First-principles data

Compound  Space group  Functional  Remark  Mixing energy relative to Pb$_3$CdZnSe$_5$ and Sn$_3$CdZnSe$_5$ in the Cm structure [meV/atom]
Sn$_2$PbCdZnSe$_5$  Cm  PBE  doubtful: the cell and its end members may not have kept one structure  -0.064